{"compound": "Mn2Ga3(100) surface", "space_group": "P4/m, no. 83", "system": "t_film = 9.0 Å", "method": "PBEsol", "E_vac − EF [eV]": 4.44}
{"compound": "K2AlF6", "system": "(10-10) slab, ~10 Å thick, indexed on the ordered crystal's axes, outermost K replaced by Cs", "method": "HSE12", "E_vac − EF [eV]": 7.95}
{"compound": "FeN2(010) surface", "space_group": "Pnnm, no. 58", "system": "t_film = 11.4 Å", "method": "TM", "E_vac − EF [eV]": 3.78}
{"compound": "Ta3W4Mo2(10-10) surface", "space_group": "P-3m1, no. 164", "system": "t_film = 7.8 Å", "method": "SCAN+rVV10", "E_vac − EF [eV]": 4.17}
{"compound": "Ba2AgSi", "system": "(11-20) slab, ~9 Å thick, indexed on the ordered crystal's axes, outermost Ag replaced by Au", "method": "PBEsol", "E_vac − EF [eV]": 2.55}
{"compound": "ZrAuIn", "space_group": "P63/mmc", "system": "(11-20) surface, 9.6 Å film", "method": "OFR2", "E_vac − EF [eV]": 4.18}
{"compound": "VPd2Au", "space_group": "R3m", "system": "(11-20) surface, 5.5 Å film", "method": "r2SCAN", "remark": "doubtful", "E_vac − EF [eV]": 4.42}
{"compound": "LaNiCuSi2", "space_group": "P4/nmm", "system": "(100) surface, 6.1 Å film", "method": "r2SCAN+rVV10", "E_vac − EF [eV]": 3.87}
{"compound": "Y3Au5(10-10) surface", "space_group": "P-62m, no. 189", "system": "t_film = 18.9 Å", "method": "r2SCAN+SOC", "E_vac − EF [eV]": 3.48}
{"compound": "VCr", "space_group": "Fd-3m", "system": "(111) surface, 10.0 Å film", "method": "r2SCAN+rVV10", "E_vac − EF [eV]": 4.19}
{"compound": "WMo4S4Se6", "system": "As substituting for S (site 4 of 4) in a sheet, 25% As", "method": "r2SCAN", "remark": "doubtful", "E_vac − EF [eV]": 5.80}
{"compound": "YB", "space_group": "Cmcm", "system": "(100) surface, 7.0 Å film", "method": "r2SCAN", "E_vac − EF [eV]": 3.81}
{"compound": "HfTi4C2N3(001) surface", "space_group": "C2/m, no. 12", "system": "t_film = 19.3 Å", "method": "HSE06", "E_vac − EF [eV]": 3.67}
{"compound": "Nb8Pt", "system": "(110) slab, ~14 Å thick", "method": "SOGGA", "E_vac − EF [eV]": 4.58}
{"compound": "Pd8ZnIn2", "system": "(110) film, about 12 Å thick (on the ordered crystal's own axes)", "method": "PBEsol", "E_vac − EF [eV]": 4.58}
{"compound": "Zr3N2(11-20) surface", "space_group": "R3m, no. 160", "system": "t_film = 8.0 Å", "method": "HISS", "E_vac − EF [eV]": 3.27}